At the r²SCAN level, a nearest-neighbor As_N–B_Ga pair in wurtzite GaN in P6₃mc (charge +2, C1 symmetry, local vibrational mode: the 5th highest of 8, mainly a stretch of As-B, in a phonon gap) (remark: its lab check passed, but had no case like this) shows an isotope shift of the harmonic wavenumber (¹⁰B in place of ¹¹B at the defect's B) of 6.2 cm-1 and an isotope shift of the harmonic wavenumber (¹⁵N in place of ¹⁴N at an N 1.54 Å from the defect's B) of -5.8 cm-1.